Q: What does PBEsol on r2SCAN geometries give for Cr in solid solution in RhSi [No. 62] (rich limits from the elemental reference phases or the onset of spontaneous vacancy formation, neglecting secondary compound phases) (remark: the same calculation in r2SCAN missed its lab check; this route is in doubt)?
A: The Q (V_Rh mechanism, equilibrium, Rh-rich, from the most stable site) is 5.85 eV and the equilibrium activation energy Q for diffusion via Rh vacancies in the Si-rich limit, measured from its lowest-energy site is 3.90 eV.